First-principles data

With DFT (LDA), we obtain for NiIn2 (#140) (remark: doubtful: it includes the strain energy of another functional's geometry) an E_f of -0.2 eV/atom.
Calculations on Sn3Ge5 (R3m) with vdW-DF-C09 yield an E_f of 0.1 eV/atom.
With DFT-PBEsol, we obtain for Ta3Ge4Si2 (C222) an E_f of -0.4 eV/atom.
Calculations on BaZnCO3F2 (#176) with DFT-r2SCAN yield an E_f of -2.6 eV/atom.
Calculations on Hf2TiAg (#123) with DFT-r2SCAN yield an E_f of 0.0 eV/atom.
Calculations on Sr2ZrTiO6 (#6) with r2SCAN+rVV10 yield an E_f of -3.4 eV/atom.
Calculations on MgZn3Si4As8 (#1) with DFT (LDA) (remark: doubtful: it includes the strain energy of another functional's geometry) yield an E_f of -0.2 eV/atom.
With MACE-MPA-0 (machine-learned potential), we obtain for GaBiTeSe (#8) an E_f of -0.3 eV/atom.
Calculations on PbCd4Se5 (I-4) with DFT-PBEsol yield an E_f of -0.5 eV/atom.
With r2SCAN+SOC, we obtain for HfTiZnGa (#119) (remark: doubtful: it includes the strain energy of another functional's geometry) an E_f of -0.4 eV/atom.
Calculations on ordered W0.5Mo1.5Nb (#65) with PET-OMat-S (machine-learned potential) yield an E_f of 0.0 eV/atom.
With DFT-r2SCAN, we obtain for LiCdAlS3 (#8) an E_f of -1.2 eV/atom.
Calculations on MgAg2PbSe4 (#121) with DFT (LDA) (remark: doubtful: it includes the strain energy of another functional's geometry) yield an E_f of -0.3 eV/atom.
With DFT-r2SCAN, we obtain for ordered In0.25Al0.75Sb (#121) an E_f of -0.3 eV/atom.
Calculations on NiAs-type AuSn with DFT (LDA) yield an E_f of -0.2 eV/atom. Experiment gives it a formation enthalpy of -30.5 kJ/mol (hexagonal, 298 K).
Calculations on In3Al2P4Sb (#160) with DFT-HSE06 yield an E_f of -0.4 eV/atom.
Calculations on Al2SSe2 (Imm2) with vdW-DF3-opt1 (remark: doubtful: it includes the strain energy of another functional's geometry) yield an E_f of -1.0 eV/atom.
Calculations on Mo3Si4C7 (R3m) with SevenNet-0 (machine-learned potential) yield an E_f of 0.0 eV/atom.
Calculations on WCoGe (#186) with SOGGA11 yield an E_f of 0.0 eV/atom.
With optPBE-vdW, we obtain for SrAgLiGe2 (I-4m2) an E_f of -0.5 eV/atom.
With PET-MAD-S 1.6 (machine-learned potential), we obtain for Hf4N3 (#139) an E_f of -1.7 eV/atom.
With DFT-HSE06, we obtain for ordered CdS0.25Se0.75 (#166) an E_f of -0.6 eV/atom.
Calculations on Pb2ZnSnS4 (#25) with DFT-HSE06 (remark: doubtful: it includes the strain energy of another functional's geometry) yield an E_f of -0.5 eV/atom.
Calculations on antiperovskite Mg3NBi with DFT-HSE06 (remark: doubtful: it includes the strain energy of another functional's geometry) yield an E_f of -0.6 eV/atom.